Formula	Space group	Functional	Result
La3Zn2Ge	Cmmm	DFT (PBEsol)	formation energy -0.45 eV/atom
AgCuSi	P-6m2	DFT (PBEsol)	volume 14.3 Å³/atom